DFT results

polar orthorhombic HfO$_{2}$ [Pca2$_{1}$, orthorhombic], W dopant on a Hf site, charge 0, spin 1, about C1 symmetry, nucleus: O with 1 W at 2.09 Å and 3 Hf at 2.13 to 2.25 Å, 2.09 Å from the atom with the most spin | r2SCAN on HSE06 geometries (remark: the electron may be partly the host's own) | ¹⁷O C$_{Q}$: -2.68 MHz | site spin magnetisation (Voronoi-cell integration): 0.060 electrons
corundum (Al$_{2}$O$_{3}$), C dopant on an O site paired with a Ge dopant on an Al site, charge +1, spin 1, about C1 symmetry, nucleus: O with 4 Al at 1.86 to 2.00 Å, 2.68 Å from the atom with the most spin | r2SCAN on HSE06 geometries | ¹⁷O C$_{Q}$: 2.09 MHz | site spin magnetisation (Voronoi-cell integration): 0.046 electrons
ordered Hf$_{0.5}$Zr$_{0.5}$O$_{2}$ [Pc, monoclinic], Al dopant on a Zr site paired with an Y dopant on a Hf site, polar orthorhombic phase, Hf and Zr in alternate (001) planes, charge -1, spin 1/2, about C1 symmetry, nucleus: O with 2 Zr at 2.02 to 2.26 Å and 1 Hf at 2.14 Å, 2.59 Å from the atom with the most spin | r2SCAN on HSE06 geometries (remark: this charge is never the stable one) | ¹⁷O C$_{Q}$: 1.64 MHz | site spin magnetisation (Voronoi-cell integration): 0.090 electrons
tetragonal O$_{3}$SrTi, Al dopant on a Ti site paired with the H interstitial, charge +1, spin 1/2, about C1 symmetry, nucleus: O with 2 Ti at 1.93 to 2.00 Å and 2 Sr at 2.65 to 2.66 Å, 2.8 Å from the atom with the most spin | r2SCAN on HSE06 geometries (remark: some of the distortion may be the host's own) | ¹⁷O C$_{Q}$: -1.16 MHz | site spin magnetisation (Voronoi-cell integration): 0.046 electrons
hexagonal La$_{2}$O$_{3}$, F dopant on an O site paired with a N dopant on an O site, charge -1, spin 1/2, on the O site with 6 La at a mean 2.73 Å and the O site with 4 La at a mean 2.39 Å, about Cs symmetry, nucleus: O with 4 La at 2.32 to 2.46 Å, 2.46 Å from the atom with the most spin, mean of 2 alike | DD-PBE0 on HSE06 geometries (remark: this charge is never the stable one; the defect's images may have set the spin's place; the sign means little, as η is near 1) | ¹⁷O C$_{Q}$: 1.04 MHz
baddeleyite (O$_{2}$Zr), C dopant on an O site paired with a Si dopant on a Zr site, charge +3, spin 1/2, on the O site with 3 Zr at a mean 2.09 Å, about C1 symmetry, nucleus: O with 1 C at 1.33 Å and 2 Zr at 2.13 to 2.35 Å, 1.33 Å from the atom with the most spin | r2SCAN on HSE06 geometries | ¹⁷O C$_{Q}$: -7.22 MHz | site spin magnetisation (Voronoi-cell integration): 0.118 electrons
rutile O$_{2}$Sn [P4$_{2}$/mnm, tetragonal], Ir dopant on a Sn site, charge +1, spin 1, about D2h symmetry, nucleus: O with 1 Ir at 1.97 Å and 2 Sn at 2.09 to 2.12 Å, 1.97 Å from the atom with the most spin, mean of 4 alike | r2SCAN on HSE06 geometries | ¹⁷O C$_{Q}$: 5.49 MHz | site spin magnetisation (Voronoi-cell integration): 0.115 electrons
ZrSiO4 [I41/amd], F on O's site next to N on O's site, charge -1, spin 1/2, about Cs symmetry, nucleus: O with 1 Si at 1.61 Å and 2 Zr at 2.19 to 2.21 Å, 2.21 Å from the atom with the most spin, mean of 2 alike | HSE06 (remark: this charge is never the stable one; the sign means little, as η is near 1) | ¹⁷O C$_{Q}$: -2.74 MHz | EFG asymmetry (V$_{xx}$ − V$_{yy}$)/V$_{zz}$: 0.93
wurtzite OZn, Ag dopant on a Zn site paired with a Zn vacancy, charge 0, spin 1/2, about Cs symmetry, nucleus: O with 3 Zn at 2.01 Å, with the most spin | r2SCAN on HSE06 geometries | ¹⁷O C$_{Q}$: -7.55 MHz | site spin magnetisation (Voronoi-cell integration): 0.600 electrons
α-quartz SiO2 [P3221], Ge on Si's site next to interstitial Cu, charge 0, spin 1/2, about C1 symmetry, nucleus: O with 1 Si at 1.60 Å and 1 Ge at 1.77 Å, 3.44 Å from the atom with the most spin | r2SCAN on HSE06 geometries (remark: this charge is never the stable one) | ¹⁷O C$_{Q}$: -5.76 MHz | site spin magnetisation (Voronoi-cell integration): 0.037 electrons
HfSiO4 [I41/amd], B on Si's site next to B on Si's site, charge -1, spin 1/2, about C1 symmetry, nucleus: O with 1 B at 1.63 Å and 2 Hf at 2.31 to 2.32 Å, with the most spin | r2SCAN on HSE06 geometries (remark: this charge is never the stable one) | ¹⁷O C$_{Q}$: -10.8 MHz | site spin magnetisation (Voronoi-cell integration): 0.728 electrons
C [Fd-3m], O on C's site next to O on C's site, charge +1, spin 1/2, about Cs symmetry, nucleus: O with 3 C at 1.50 to 1.53 Å, part of the defect, 2.99 Å from the atom with the most spin | r2SCAN on HSE06 geometries | ¹⁷O C$_{Q}$: 15.6 MHz | site spin magnetisation (Voronoi-cell integration): 0.003 electrons
monoclinic Ga$_{2}$O$_{3}$, Sr dopant on a Ga site, charge +2, spin 3/2, on the Ga site with 6 O at a mean 2.00 Å, about Cs symmetry, nucleus: O with 2 Ga at 1.87 Å and 1 Sr at 2.34 Å, 3.82 Å from the atom with the most spin | PBEsol on HSE06 geometries (remark: a lower, rearranged state exists; a state with opposed spins is lower; the ground state is unsure; the sign means little, as η is near 1) | ¹⁷O C$_{Q}$: -4.98 MHz
rock-salt MgO, Ga dopant on a Mg site, charge 0, spin 1/2, about Oh symmetry, nucleus: O with 6 Mg at 2.10 to 2.11 Å, 4.71 Å from the atom with the most spin, mean of 24 alike | r2SCAN on HSE06 geometries (remark: this charge is never the stable one) | ¹⁷O C$_{Q}$: 0.12 MHz | site spin magnetisation (Voronoi-cell integration): 0.002 electrons
argutite (GeO$_{2}$), N dopant on an O site paired with an O vacancy, charge 0, spin 1/2, about C2v symmetry, nucleus: O with 3 Ge at 1.87 to 1.93 Å, 3.99 Å from the atom with the most spin, mean of 4 alike | r2SCAN on HSE06 geometries (remark: this charge is never the stable one) | ¹⁷O C$_{Q}$: 7.62 MHz | site spin magnetisation (Voronoi-cell integration): 0.018 electrons